Zn segregated at the Σ3 (111)[1-10] symmetric tilt grain boundary in fcc Cu (substitutional solute on the Cu sublattice at the boundary plane, 0.66 nm²/solute) was studied in r²SCAN (remark: this method missed its lab check), where its segregation energy from a substitutional site in bulk Cu (negative if bound) equals 0.00 eV.